Computed values

Compound  Symmetry  Case  Theory  Remark  Result
CuAl2O4 spinel  -  -  r2SCAN+D3(BJ)-ATM  doubtful: the cell's symmetry or starting geometry may have kept it from a lower structure  DOS within ~0.4 eV of E_F 0.425 states/eV per atom
magnesium indium gallium oxide MgInGa4O8  F-43m  -  WC  -  DOS within ~0.4 eV of E_F 0.088 states/eV per atom
intermetallic FeRuPt2  P4/mmm  -  PBEsol  -  DOS within ~0.4 eV of E_F 1.132 states/eV per atom; spin polarization ratio near the Fermi energy 4.11 %; Γ-point frequency of the computational cell's topmost phonon branch 250.7 cm-1; largest local magnetic moment (spin contribution) 2.948 μ_B; E_mix (ref. FePt and RuPt, both P4/mmm) 37.02 meV per atom
intermetallic Hf8Rh2AgAu  I4/mmm  (110) biaxial strain, ε = -2%  r²SCAN  -  DOS within ~0.4 eV of E_F 0.557 states/eV per atom; E_strained − E_unstrained 10.96 meV per atom; average in-plane stress (tensile positive) -4.455 GPa